We ran r²SCAN with half a core hole on the O atom (of those within 4 Å) whose 1s level changes most at an O vacancy (charge 0) in amorphous In-Zn oxide (In:Zn = 1:2) (remark: such values missed their lab check; a learned potential made the glass; some sites may ionize in a larger cell; some sites aren't minima in HSE06; some sites include a lasting rearrangement of the glass) and found that its ΔE_onset at the O K absorption edge (same atom, with defect minus without), mean over the 8 sites with 2 In + 2 Zn coordination is -0.40 eV, its ΔE_onset at the O K absorption edge (same atom, with defect minus without), mean over the 3 sites with 1 In + 2 Zn coordination is -0.18 eV, its ΔE_onset at the O K absorption edge (same atom, with defect minus without), mean over the 9 sites with 1 In + 3 Zn coordination is -0.38 eV, its O K-edge XAS center-of-mass shift vs. the same atom with no defect (avg. of 26 sites) is -0.07 eV, its shift in the centre of gravity of the O K-edge absorption with respect to the same atom in the absence of the defect, minimum across 26 sites is -0.35 eV and its O K-edge XAS center-of-mass shift relative to the same atom with no defect (top of the range over 26 sites) is 0.33 eV.